1. a-In-Ga-O (cation ratio In:Ga = 2:1), In atom (bonded to 5 O; to 6 O without the defect; 2.13 Å from the defect) at an O vacancy (charge 0; the missing O was bonded to 3 In and 1 Ga; nearest metals In at 2.0 Å, In at 2.1 Å, In at 2.1 Å, Ga at 2.3 Å and Ga at 4.0 Å): HSE06 on r²SCAN geometries (remark: such values missed their lab check, which had only other elements; a learned potential made the glass; it may ionize in a larger cell) quadrupole coupling constant C_Q of ¹¹⁵In -377 MHz
2. amorphous In-Zn oxide (In:Zn = 5:1), In atom (bonded to 5 O; 3.82 Å from the defect) at interstitial H (charge +1; as a hydroxyl; nearest metals In at 2.6 Å, In at 2.7 Å, In at 2.8 Å, In at 2.9 Å and In at 3.1 Å): HSE06 on r²SCAN geometries (remark: such values missed their lab check, which had only other elements; a learned potential made the glass) quadrupole coupling constant C_Q of ¹¹⁵In -189 MHz
3. amorphous In-Zn oxide (In:Zn = 2:1), In atom (bonded to 5 O; 3.96 Å from the defect) at an O vacancy holding one H (charge +1; as H on metal; the missing O was bonded to 4 In; nearest metals In at 1.9 Å, In at 2.4 Å, In at 2.4 Å, In at 2.8 Å and Zn at 3.5 Å): LAK on r²SCAN geometries (remark: such values missed their lab check, which had only other elements; a learned potential made the glass) quadrupole coupling constant C_Q of ¹¹⁵In 419 MHz